Compound & Space group & Functional & Result \\
\hline
Ca₈Ga₂Ge & C2/m, #12 & r2SCAN & 44 component of the elastic stiffness tensor in Voigt notation 28.0 GPa; 55 component of the elastic stiffness tensor in Voigt notation 10.2 GPa; 66 component of the elastic stiffness tensor in Voigt notation 26.9 GPa; 15 component of the elastic stiffness tensor in Voigt notation -8.2 GPa; 25 component of the elastic stiffness tensor in Voigt notation 1.1 GPa; 35 component of the elastic stiffness tensor in Voigt notation -2.6 GPa \\
Dy₁₂Re₅C₁₅ & P6̄2m, #189 & r2SCAN & 11 component of the elastic stiffness tensor in Voigt notation 279 GPa; 12 component of the elastic stiffness tensor in Voigt notation 95.1 GPa; 13 component of the elastic stiffness tensor in Voigt notation 56.5 GPa; 33 component of the elastic stiffness tensor in Voigt notation 278 GPa; 44 component of the elastic stiffness tensor in Voigt notation 50.6 GPa \\
Ba₂VO₄ & P2₁/c, #14 & r²SCAN+U & 44 component of the elastic stiffness tensor in Voigt notation 30.1 GPa; 55 component of the elastic stiffness tensor in Voigt notation 32.2 GPa; 66 component of the elastic stiffness tensor in Voigt notation 36.0 GPa; 15 component of the elastic stiffness tensor in Voigt notation -14.5 GPa; 25 component of the elastic stiffness tensor in Voigt notation -3.1 GPa; 35 component of the elastic stiffness tensor in Voigt notation -1.3 GPa \\
LaGaSe₂ & Cm, #8 & r²SCAN+rVV10 & 11 component of the elastic stiffness tensor in Voigt notation 99.3 GPa; 12 component of the elastic stiffness tensor in Voigt notation 41.7 GPa; 13 component of the elastic stiffness tensor in Voigt notation 37.5 GPa; 22 component of the elastic stiffness tensor in Voigt notation 97.7 GPa; 23 component of the elastic stiffness tensor in Voigt notation 37.2 GPa; 33 component of the elastic stiffness tensor in Voigt notation 137 GPa \\